DFT results

With DFT (PBE), we obtain for CuAl2CGe (P3m1) a volume of 15.0 Å³ per atom.

With MACE-MPA-0 (machine-learned potential), we obtain for CuBiO2 (Pnma) a volume of 15.0 Å³ per atom.